compound	space group	functional	plasma energy ħω_p [eV]	√⟨v_F²⟩ [×10⁵ m/s]	ρ0 × λ [×10⁻¹⁶ Ω m²]	minimum unscreened plasma frequency [eV]	maximum plasma energy ħω_p [eV]	ρλ product along the best axis [×10⁻¹⁶ Ω m²]
orthorhombic La₂PtAuZn₄	Amm2	DFT-r2SCAN	3.72	4.60	17.5	3.07	4.27	14.4